| Compound | Space group | System | Functional | Substitution energy [eV] |
|---|---|---|---|---|
| CdZn5S4Te2 | P3m1 | tellurium-site bismuth (site 1 of 2), 1 out of 8 | PBEsol | 1.6 |
| AgCu4Bi | F-43m | Mg substituting for Ag, 1 in 4 | rev-vdW-DF2 | -0.5 |